arsenic substituted for silicon at the (011) twin boundary in C54-structured TiSi$_{2}$, occupying the Si site 2.0 Å away from the GB plane, solute areal density 1/(1.13 nm²), shortest axis a, longest axis c by r2SCAN (remark: not checked against measurements) => ΔE$_{seg}$ from a substitutional site in bulk TiSi$_{2}$ (negative = attractive) -0.01 eV